At the ωB97M-V//ωB97X-D3(BJ) level, the gas-phase formation of MoO2(CH3)2 and Al(CH3)2Cl from MoO2(CH3)Cl and Al(CH3)3 via ligand exchange (remark: not checked against measurements; the saddle lies below the separated products; part of the path wasn't followed, so the barrier may be higher) shows a relative enthalpy ΔH of the singlet TS at 298 K (separated reactants as zero) of -49.5 kJ/mol.
At the ωB97M-V/C-PCM//B3LYP-D4 level, the wet-etch step in which aqueous HF2⁻ breaks the In-N bond of the InN cluster model In(NH2)2(NH3)-NHIn(NH2)2(NH3) (3 further explicit waters, etchant at 1 mol/L, a path on which the metal first binds the new group) (remark: this method missed its lab check; the metal has fewer neighbors than in many solids, so may react far more easily than its film; the metal may hold too few waters; ωB97M-V's barriers on metals are below measured ones; forms with a further bridge, which can be much lower, were left out) shows a Gibbs free energy of activation ΔG‡ at 25 °C for the greatest climb from the reactants or any previously reached minimum of 51.1 kJ/mol and a log10 of the per-bond transition state theory rate in s⁻¹ at 25 °C in 1 M etchant of 3.8.
According to PBEsol on rescaled r²SCAN geometries, one additional Cl atom incorporated in an amorphous Ti42C17N41 matrix (mean over cells, without zero-point energy) (remark: not checked against measurements; the glass itself settled at a saddle, which makes this unsure; a site's energy may be too low, if the glass itself settled; a most stable site has a host atom moved to another place, and a lower one may have been missed; an unconverged hop may be higher; leaves out a cell with no converged saddle; for H in metallic glasses such barriers are mostly above the measured ones; a learned potential made the glass) has an activation energy for diffusion Qd of 4.08 eV.
At the HSE06 level, Si occupying one C site near the interface between (11-20)-oriented 4H-SiC and its SiO2 overlayer (0.5 Å into the 4H-SiC from interface 1, at a site bonded to 4 Si) (remark: one site in one model) shows a total spin magnetisation in charge state +2 of 0.00 μB, a shortest interatomic distance from the Si atom to a bonded neighbour, O, charge state +2 of 1.804 Å and a Q(Si) from IAO analysis, charge state +2 of 0.13 e.
According to r²SCAN, an O atom (bonded to 1 In, 1 Ga and 2 Zn; 3.90 Å from the defect) at interstitial H (charge -1; as a hydroxyl; nearest metals Ga at 2.2 Å, Zn at 2.3 Å, In at 2.4 Å, In at 3.0 Å and In at 3.0 Å) in amorphous 2:1:1 indium-gallium-zinc oxide (remark: not checked against measurements; a learned potential made the glass; it may ionize in a larger cell; metals trap two of the electrons, and in HSE06 such forms are almost never as stable as charge +1; without the cell's charged background, about 0.2 eV higher per unit of positive charge; with the core hole its sign may differ) has an O 1s binding energy shift in the initial-state approximation, relative to the O mean in the pristine film of 0.23 eV and an initial-state chemical shift of the O 1s XPS binding energy from the same atom's defect-free value of 0.04 eV.
According to RPBE on r²SCAN+rVV10 geometries, an isolated Cr adatom on free-standing 1H-phase monolayer MoS2 with one S vacancy in the top surface, strained biaxially by +4% (tensile) (remark: not checked against measurements; the top is a crossing of two electronic states; assumes that the spin changes freely) has a ΔE‡ for downward passage through the sheet, relative to the landing site on the upper face of 2.62 eV and an out-of-plane diffusion barrier across the sheet from the bottom side, from the landing site of 1.69 eV.
According to HSE06 + a hydrogenic model with r²SCAN's band mass, the point defect Hf(Pb) in galena (lead sulphide) (remark: spin-orbit coupling matters here, and is left out; less sure for a partly filled d or f shell; this method missed its lab check) has an E(+1/+2) - E_VBM of 0.80 eV, an E_CBM - E(+1/+2) of 0.00 eV, an E(0/+1) - E_VBM of 0.80 eV and an E_CBM - E(0/+1) of 0.00 eV.
At the r²SCAN level, the point defect Re(Hf) in hafnium orthosilicate (HfSiO4) [#141] shows a nearest-neighbour Re–O distance, charge state -3 of 2.17 Å and an off-center distance of the Re dopant, charge state -3 of 0.64 Å.
According to r²SCAN, the H(i)–Mg(Al) complex in corundum (aluminium oxide) (net spin 1 μB at charge -1 and 0 μB at charge -2, in a metastable form at charge -1) (remark: one charge is never the lowest (negative U); the pair isn't bound at some charges; such barriers missed their lab check, and real ones can be far lower) has a classical electron-capture energy barrier from the crossing of the configuration-coordinate curves, initial charge -1 of 0.01 eV, a Marcus-theory energy barrier to electron capture, initial charge -1 of 0.00 eV and a Marcus barrier height for hole trapping at the defect with charge -2 of 0.47 eV.
According to r²SCAN + T-matrix and Boltzmann transport, the point defect Te(Si) in diamond cubic elemental silicon (neutral, 1e20 defects/cm³) (remark: this method missed its lab check; rough, as its electronic state depends on the k-points; sensitive to a small gap between the defect's levels) has an average phonon-defect scattering rate at 1 THz due to the mass difference only of 0.40 ns⁻¹, an average phonon-defect scattering rate at 1.5 THz due to the mass difference only of 2.8 ns⁻¹, an average phonon-defect scattering rate at 2 THz due to the mass difference only of 17 ns⁻¹, an average phonon-defect scattering rate at 3 THz due to the mass difference only of 330 ns⁻¹, an average phonon-defect scattering rate at 4 THz due to the mass difference only of 88 ns⁻¹ and an average phonon-defect scattering rate at 6 THz due to the mass difference only of 63 ns⁻¹.
At the r²SCAN ΔSCF on r²SCAN+rVV10 geometries level, a C atom (bonded to 2 H, N and C) of intact adsorbed EtNH2 on bare NiAl(110) (coverage 1.08 per nm²) (remark: its lab check passed, but had no case like this; the hole is probably overscreened in this small cell) shows a C 1s binding energy (referenced to the Fermi level, calibrated to one measured line) of 286.30 eV.
According to r²SCAN, N on O's site next to a vacancy of O in bixbyite In2O3 [Ia-3] (net spin 1 μB at charge +2 and 0 μB at charge +1, in a metastable form at charge +2) (remark: one charge is never the lowest (negative U)) has a ΔQ in the one-dimensional configuration coordinate diagram (+2/+1) of 2.41 amu^½ Å and a largest atom displacement on changing charge state, +2/+1 of 0.15 Å.